Calculated properties

SrCaMgAl₇ (space group No. 115), under 8 GPa by PET-OMat-S (machine-learned potential) → atomic volume 20 A^3/atom
Pt₄Cu₂Se₃S₃ (space group No. 156) by r2SCAN → atomic volume 18 A^3/atom
VSe₃ (space group No. 63), under 1 GPa by r2SCAN+D3(BJ) → a-axis length 3.250 Å, lattice parameter b 12.13 Å, c-axis length 7.694 Å, mass density 6.306 g cm⁻³, mean NN distance 2.494 Å, mean distance between the Se site and its first-shell neighbors 2.555 Å
FrKNaBi (space group No. 164) by PET-MAD-S 1.6 (machine-learned potential) → atomic volume 46 A^3/atom